{"compound": "orthorhombic Ca3Ga8Zn3(001) surface", "space_group": "No. 71", "method": "r2SCAN meta-GGA", "E_surf [J/m^2]": 0.84}
{"compound": "Pr3AlN", "space_group": "Pm-3m", "system": "(210) surface", "method": "r2SCAN meta-GGA", "E_surf [J/m^2]": 1.20}
{"compound": "KSr2BiF8", "space_group": "I4/mmm", "system": "(111) surface", "method": "r2SCAN meta-GGA", "E_surf [J/m^2]": 0.45}
{"compound": "orthorhombic NpRu6Sc5(010) surface", "space_group": "No. 65", "method": "r2SCAN meta-GGA", "remark": "on (010), next to Ru and Sc", "E_ads(dissociated H2O, adjacent fragments, r2SCAN) [eV]": -2.98}
{"compound": "monoclinic TiV4W(310) surface", "space_group": "No. 12", "method": "r2SCAN meta-GGA", "E_surf [J/m^2]": 2.65}
{"compound": "hexagonal Al5Ba3(0001) surface", "space_group": "No. 194", "method": "r2SCAN meta-GGA", "remark": "on (0001), next to Al and Ba", "r2SCAN E_act for N2_ads dissociation [eV]": 0.31}
{"compound": "orthorhombic Co5Ti3", "space_group": "No. 65", "method": "r2SCAN meta-GGA", "formation enthalpy [eV/atom]": -0.28}
{"compound": "Na2CuTaSe4", "space_group": "P-42m", "system": "(110) surface", "method": "r2SCAN meta-GGA", "remark": "may be polar", "E_surf [J/m^2]": 0.50}
{"compound": "rhombohedral K2O6TeTi", "space_group": "No. 146", "method": "HSE06 hybrid DFT", "formation enthalpy [eV/atom]": -1.97}
{"compound": "monoclinic B2La5N6(311) surface", "space_group": "No. 12", "method": "r2SCAN meta-GGA", "adsorption energy E_ads of O at the r2SCAN level [eV]": -2.748}
{"compound": "orthorhombic Ge2Ir3(130) surface", "space_group": "No. 63", "method": "RPBE", "H adsorption energy (RPBE) [eV]": -0.73, "E_ads of OH (RPBE) [eV]": -0.02, "ΔE(*H) − ΔE(*OH) (GGA-RPBE) [eV]": -0.71}
{"compound": "rhombohedral CdGaSbSe", "space_group": "No. 160", "system": "carriers: holes", "method": "HSE06 hybrid DFT", "smallest principal hole effective mass (HSE06) [m0]": 0.12, "maximum effective mass of holes over all directions with the HSE06 hybrid functional [m0]": 1.80, "assured m*_DOS,h (HSE06) [m0]": 0.25, "valence-band Nv*K* at the HSE06 level": 1.7, "assured p-type complexity factor at the HSE06 level": 1.7, "smallest HSE06 direct gap between the top two valence bands near the band edge [eV]": 0.28}
{"compound": "tetragonal BeCu7", "space_group": "No. 123", "method": "r2SCAN meta-GGA", "volume per atom [Å³ per atom]": 11.0}
{"compound": "monoclinic AuLa18Mn8Sb36", "space_group": "No. 5", "method": "r2SCAN meta-GGA", "calculated density [g/cm^3]": 6.72, "decomposition energy (negative if stable) [meV/atom]": 31, "atomization energy per atom [eV/atom]": 3.96, "Fermi-level density of states [per eV per atom]": 0.22}
{"compound": "orthorhombic Hg2Sr3Tl(010) surface", "space_group": "No. 65", "method": "RPBE", "non-dissociative NH3 adsorption energy with the RPBE functional [eV]": -0.50}
{"compound": "rhombohedral neodymium oxyfluoride", "space_group": "No. 166", "method": "HSE06 hybrid DFT", "remark": "4f levels left out", "computed energy gap [eV]": 6.03}
{"compound": "trigonal Mg8O32P8PrSr3(02-21) surface", "space_group": "No. 143", "method": "r2SCAN meta-GGA", "E_surf [J/m^2]": 0.55}
{"compound": "orthorhombic Cu11Y3(013) surface", "space_group": "No. 71", "method": "r2SCAN meta-GGA", "vacuum work function [eV]": 3.39}
{"compound": "tetragonal AgCuHgSe4Si", "space_group": "No. 82", "method": "HSE06 hybrid DFT", "computed direct gap Eg^dir [eV]": 0.85, "computed Eg^SOC [eV]": 0.78}
{"compound": "hexagonal BaMg6Zn4", "space_group": "No. 187", "method": "r2SCAN meta-GGA", "K0 [GPa]": 44}
{"compound": "GeNbTe6", "space_group": "P21/m", "system": "no spin", "method": "r²SCAN+rVV10", "formation enthalpy [eV/atom]": -0.13}
{"compound": "Ba3AsP2", "space_group": "P-62m", "method": "r2SCAN meta-GGA", "high-frequency dielectric constant ε∞ (r2SCAN)": 7.14}
{"compound": "rhombohedral Cs2O12Te3Zr", "space_group": "No. 166", "method": "r²SCAN+rVV10", "shear modulus μ [GPa]": 86, "elastic modulus [GPa]": 210}
{"compound": "Sc2Al", "space_group": "P63/mmc", "method": "r2SCAN meta-GGA", "formation energy of the most stable exchange antisite pair [eV]": 1.76}